DFT results

- aqueous-phase reaction of HF₂⁻ with SiF₃-SiH₃ (Si cluster model) that breaks the Si-Si bond, explicit solvation by 3 further H2O, 1 mol dm⁻³ etchant, by an associative mechanism: ωB97M-V/SMD//B3LYP-D4 (remark: this method missed its lab check) ΔEel(separated reactants → reactant complex) -37.2 kJ/mol, electronic energy of the first transition state (Si-F bond formation) relative to the separated reactants -39.9 kJ/mol, electronic energy of the first intermediate (adduct) relative to the separated reactants -79.6 kJ/mol, electronic energy of the second transition state relative to the separated reactants (Si-F forms and H transfer) -63.6 kJ/mol, INT2 (adduct) electronic energy relative to infinitely separated reactants -84.3 kJ/mol, electronic energy of the third transition state relative to the separated reactants (Si-Si breaks and H transfer) -22.8 kJ/mol
- Si-C bond breaking by HF₂⁻ in the water-solvated SiF₃-CH₃ cluster model of a low-permittivity organosilicate, explicit solvation by 2 further H2O, 1 mol dm⁻³ etchant, by an associative mechanism: ωB97M-V/SMD//B3LYP-D4 (remark: this method missed its lab check) ΔEel(separated reactants → reactant complex) -16.8 kJ/mol, relative electronic energy of TS1 (Si–F formation and H transfer, separated reactants set to zero) -15.8 kJ/mol, electronic energy of the first intermediate (adduct) relative to the separated reactants -48.9 kJ/mol, electronic energy of the second transition state relative to the separated reactants (Si-F forms and H transfer) -22.8 kJ/mol, INT2 (adduct) electronic energy relative to infinitely separated reactants -26.8 kJ/mol, electronic energy of the third transition state (Si–C bond breaking with hydrogen transfer) with respect to the isolated reactants 55.3 kJ/mol
- hydrolysis of the Si–O bond in SiH₂(OSiH₃)–OSiH₃ (hydrogen silsesquioxane cluster model) in water, associative mechanism, in pure water, 3 extra water molecules treated explicitly: ωB97M-V/SMD//B3LYP-D4 (remark: this method missed its lab check) ΔEel(separated reactants → reactant complex) -21.1 kJ/mol, electronic energy of the first intermediate (adduct) relative to the separated reactants -10.6 kJ/mol, electronic energy of the hydrogen-transfer transition state (TS2) referenced to the infinitely separated reactants 30.3 kJ/mol, INT2 (adduct) electronic energy relative to infinitely separated reactants 22.6 kJ/mol, electronic energy of the third transition state (Si–O bond breaking with hydrogen transfer) with respect to the isolated reactants 22.6 kJ/mol, ΔE_elec of the product complex vs. separated reactants -20.0 kJ/mol
- aqueous Si-N bond scission in Si(NHSiH₃)₂F-NHSiH₃ (a cluster representing silicon nitride) by HF in the presence of H₃O⁺, 3 additional explicit water molecules, 1 M preassociated etchant, associative pathway: ωB97M-V/SMD//B3LYP-D4 (remark: this method missed its lab check) ΔEel(separated reactants → reactant complex) -39.8 kJ/mol, electronic energy of the first transition state (Si-F bond formation) relative to the separated reactants -29.1 kJ/mol, electronic energy of the first intermediate (adduct) relative to the separated reactants -95.5 kJ/mol, INT2 (adduct) electronic energy relative to infinitely separated reactants -97.0 kJ/mol, electronic energy of the hydrogen-transfer transition state (TS2) referenced to the infinitely separated reactants -85.6 kJ/mol, electronic energy of INT3 (adduct) relative to the separated reactants -105.5 kJ/mol
- the aqueous cleavage of the Si-Br bond of Si(SiH3)3-Br (a cluster model of silicon after a halogen's etch) by H3PO4, 3 further explicit waters, etchant at 1 mol/L, associative path: ωB97M-V/SMD//B3LYP-D4 (remark: this method missed its lab check) ΔEel(separated reactants → reactant complex) -38.7 kJ/mol, electronic energy of the first transition state (Si-O bond formation) relative to the separated reactants -37.4 kJ/mol, relative electronic energy of the adduct intermediate (separated reactants set to zero) -58.7 kJ/mol, ΔE_elec of the product complex vs. separated reactants -50.8 kJ/mol
- cleavage by HF₂⁻ in water of the Si–N bond of a corner Si(OH)-NH unit in the silicon nitride cage cluster Si₄(NH)₆ with its remaining corners capped by H, direct mechanism with no adduct intermediate, 3 additional explicit waters, etchant concentration 1 mol/L: ωB97M-V/SMD//B3LYP-D4 (remark: this method missed its lab check) ΔEel(separated reactants → reactant complex) -55.5 kJ/mol, electronic energy of the transition state relative to the separated reactants (Si-F forms and Si-N breaks) -38.5 kJ/mol, ΔE_elec of the product complex vs. separated reactants -166.4 kJ/mol
- H₃PO₄-promoted aqueous-phase hydrolysis of the Ge-Si linkage in the GeH₂(SiH₃)-SiH₃ cluster representing SiGe, direct mechanism with no adduct intermediate, 3 additional explicit waters, etchant concentration 1 mol/L: ωB97M-V/SMD//B3LYP-D4 (remark: this method missed its lab check) ΔEel(separated reactants → reactant complex) -24.7 kJ/mol, electronic energy of the transition state relative to the separated reactants (Ge-O forms, Ge-Si breaks and H transfer) 160.3 kJ/mol, ΔE_elec of the product complex vs. separated reactants -20.7 kJ/mol
- aqueous cleavage of the Si-H bond of SiH-H on an edge of a ten-atom cage cut from silicon and capped with H, as on a (100) face (a cluster model of silicon) by water, in neat water with 3 additional explicit waters, direct route without adduct formation: ωB97M-V/SMD//B3LYP-D4 (remark: this method missed its lab check) ΔEel(separated reactants → reactant complex) -23.0 kJ/mol, electronic energy of the transition state relative to the separated reactants (Si-O forms, Si-H breaks and 4 H transfers) 94.1 kJ/mol, ΔE_elec of the product complex vs. separated reactants -58.1 kJ/mol
- the aqueous cleavage of the Si-O bond of Si(OSiH3)(OH)2-OSiH3 (a cluster model of SiO2) by HF, 2 further explicit waters, etchant at 1 mol/L, associative path: ωB97M-V/SMD//B3LYP-D4 (remark: this method missed its lab check) ΔEel(separated reactants → reactant complex) -35.5 kJ/mol, relative electronic energy of TS1 (Si–F formation and 2 H transfers, separated reactants taken as zero) -6.2 kJ/mol, electronic energy of the first intermediate (adduct) relative to the separated reactants -22.7 kJ/mol, electronic energy of the hydrogen-transfer transition state (TS2) referenced to the infinitely separated reactants -21.2 kJ/mol, INT2 (adduct) electronic energy relative to infinitely separated reactants -31.0 kJ/mol, electronic energy of TS3 (Si-O bond cleavage) relative to the separated reactants -23.5 kJ/mol
- hydrolytic cleavage of the Ge–F bond in Ge(OH)₃-F in liquid water, associative mechanism, in pure water, 3 extra water molecules treated explicitly: ωB97M-V/SMD//B3LYP-D4 (remark: this method missed its lab check) ΔEel(separated reactants → reactant complex) -44.1 kJ/mol, electronic energy of the first transition state (Ge-O bond formation) relative to the separated reactants -37.4 kJ/mol, electronic energy of the first intermediate (adduct) relative to the separated reactants -53.0 kJ/mol, electronic energy of the hydrogen-transfer transition state (TS2) referenced to the infinitely separated reactants -43.6 kJ/mol, INT2 (adduct) electronic energy relative to infinitely separated reactants -43.3 kJ/mol, electronic energy of TS3 (Ge-F bond cleavage) relative to the separated reactants -8.8 kJ/mol
- aqueous cleavage of the Sn-O bond of Sn(OH)3-OGa(OH)2(H2O) (a cluster model of an oxide of In, Ga, Zn or Sn, such as IGZO or ITO) by HF, explicit solvation by 3 further H2O, 1 mol dm⁻³ etchant, mechanism in which the metal first coordinates the new ligand: ωB97M-V/SMD//B3LYP-D4 (remark: this method missed its lab check; includes the metal's uptake of water; the metal may hold too few waters; forms with a further bridge, which can be much lower, were left out) ΔEel(separated reactants → reactant complex) -136.8 kJ/mol, electronic energy of the first transition state (Sn-F bond formation) relative to the separated reactants -87.5 kJ/mol, electronic energy of the intermediate (bond intact, new non-water ligand on the metal) relative to separated reactants -163.0 kJ/mol, Eel(TS2, Sn–O cleavage) − Eel(separated reactants) -115.0 kJ/mol, ΔE_elec of the product complex vs. separated reactants -148.1 kJ/mol
- Ga-O bond breaking by H₂O₂(aq), without O-O scission, in Ga₂O₃ modeled as a GaF₂(H₂O)-OGa(OH)₂(H₂O) cluster, explicit solvation by 3 further H2O, 1 mol dm⁻³ etchant, mechanism in which the metal first coordinates the new ligand: ωB97M-V/SMD//B3LYP-D4 (remark: this method missed its lab check; includes the metal's uptake of water; the metal may hold too few waters; forms with a further bridge, which can be much lower, were left out) ΔEel(separated reactants → reactant complex) -89.4 kJ/mol, electronic energy of the first transition state (Ga-O bond formation) relative to the separated reactants -82.8 kJ/mol, electronic energy of the intermediate (bond intact, new non-water ligand on the metal) relative to separated reactants -92.7 kJ/mol, Eel(TS2, Ga–O cleavage) − Eel(separated reactants) -48.4 kJ/mol, ΔE_elec of the product complex vs. separated reactants -56.9 kJ/mol